Calculated properties

Formula & Space group & Case & Theory & Calculated smallest direct gap [eV] \\
\hline
S$_{2}$Sc$_{2}$Se & Immm, #71 & +3% shear deformation between [001] and [100] & PBEsol & 1.494 \\